First-principles data

Task: estimate the MACE-MPA-0 (machine-learned potential) result for tetragonal Nb₂WMo₂ (space group I4/mmm) (remark: without LO-TO splitting).
Answer: highest Γ-point phonon frequency 264 cm^-1

Q: What does PET-OMat-S+D3(BJ) (machine-learned potential) give for tetragonal Al₅P₃Sb₂ (space group I4̄m2) (remark: without LO-TO splitting)?
A: The highest Γ-point phonon frequency is 430 cm^-1.

Task: estimate the DFT (PBEsol) result for trigonal In₃PSb₂ (space group P3m1) (remark: without LO-TO splitting).
Answer: highest Γ-point phonon frequency 291 cm^-1

Q: What does PBE+D3(BJ) give for monoclinic InGaSe₂ (space group C2/m) (remark: without LO-TO splitting)?
A: The highest Γ-point phonon frequency is 253 cm^-1.

Task: estimate the PET-MAD-S 1.6 (machine-learned potential) result for HfZrTiN3 (space group Imm2) (remark: without LO-TO splitting).
Answer: highest Γ-point phonon frequency 548 cm^-1

Task: estimate the SevenNet-0 (machine-learned potential) result for orthorhombic MoGeSi (space group Cmcm) (remark: without LO-TO splitting).
Answer: highest Γ-point phonon frequency 330 cm^-1

Task: estimate the DFT (PBEsol) result for hexagonal Ni₂AsBi (space group P6̄m2) (remark: without LO-TO splitting).
Answer: highest Γ-point phonon frequency 264 cm^-1

Task: estimate the SevenNet-0 (machine-learned potential) result for trigonal HfTa₂C₃ (space group P3̄m1) (remark: without LO-TO splitting).
Answer: highest Γ-point phonon frequency 591 cm^-1

Q: What does DFT (PBEsol) give for monoclinic PdSeS (space group P2₁/c) (remark: without LO-TO splitting)?
A: The highest Γ-point phonon frequency is 426 cm^-1.

Q: What does DFT (PBE) give for CrTaO4 (space group Cmmm) (remark: without LO-TO splitting)?
A: The highest Γ-point phonon frequency is 758 cm^-1.

Q: What does EAM (force field) give for orthorhombic PtPb₄ (space group Ccce) (remark: doubtful: it relaxed to a cell whose proportions differ from the given one's by over 8%; without LO-TO splitting)?
A: The highest Γ-point phonon frequency is 97 cm^-1.

Q: What does PET-OMat-S (machine-learned potential) give for tetragonal HfZrCN (space group P4/mmm) (remark: without LO-TO splitting)?
A: The highest Γ-point phonon frequency is 540 cm^-1.

Q: What does PET-OMat-S (machine-learned potential) give for orthorhombic Fe₂CoNi (space group Cmcm) (remark: without LO-TO splitting)?
A: The highest Γ-point phonon frequency is 287 cm^-1.

Q: What does DFT (PBE) give for rhombohedral Li₂MgAg₄Zn (space group R3̄m) (remark: without LO-TO splitting)?
A: The highest Γ-point phonon frequency is 326 cm^-1.

Q: What does DFT (PBEsol) give for tetragonal BaSrZr₂O₆ (space group I4̄2m) (remark: without LO-TO splitting)?
A: The highest Γ-point phonon frequency is 786 cm^-1.

Q: What does DFT (PBEsol) give for orthorhombic Hg₅STe₄ (space group Imm2) (remark: without LO-TO splitting)?
A: The highest Γ-point phonon frequency is 239 cm^-1.

Task: estimate the MACE-MPA-0 (machine-learned potential) result for tetragonal GdFe₂Ge₂ (space group I4/mmm) (remark: doubtful: it relaxed to a cell whose proportions differ from the given one's by over 8%; without LO-TO splitting).
Answer: highest Γ-point phonon frequency 211 cm^-1

Task: estimate the DFT (PBEsol) result for YScN2 (space group C2/m) (remark: without LO-TO splitting).
Answer: highest Γ-point phonon frequency 611 cm^-1

Task: estimate the MACE-MPA-0+D3(BJ) (machine-learned potential) result for rhombohedral Sb₂SSeTe (space group R3m) (remark: without LO-TO splitting).
Answer: highest Γ-point phonon frequency 235 cm^-1

Task: estimate the DFT (PBEsol) result for rhombohedral MgZn₄S₄Se (space group R3m) (remark: without LO-TO splitting).
Answer: highest Γ-point phonon frequency 387 cm^-1

Q: What does DFT (PBEsol) give for tetragonal In₅As₄Sb (space group I4̄m2) (remark: without LO-TO splitting)?
A: The highest Γ-point phonon frequency is 217 cm^-1.

Task: estimate the PET-OMat-S+D3(BJ) (machine-learned potential) result for In2PSb (space group P3m1) (remark: without LO-TO splitting).
Answer: highest Γ-point phonon frequency 286 cm^-1

Q: What does PET-OMat-S (machine-learned potential) give for monoclinic WMoSi₄ (space group P2₁/m) (remark: without LO-TO splitting)?
A: The highest Γ-point phonon frequency is 428 cm^-1.

Task: estimate the DFT (PBEsol) result for trigonal MgCdZn₂O₄ (space group P3m1) (remark: without LO-TO splitting).
Answer: highest Γ-point phonon frequency 584 cm^-1